We ran r²SCAN on PbAlTeO6 (space group P-31c) and found that its volume is 12 Å³/atom.

We ran r²SCAN on Mn2Fe2Co2GaAl (space group P-4m2) and found that its volume is 12 Å³/atom.

We ran r2SCAN+U on MgInCrO4 (space group No. 91) and found that its volume is 12 Å³/atom.

When K2TlBi (space group Pbcm) is calculated with r2SCAN+rVV10, the volume is 38 Å³/atom.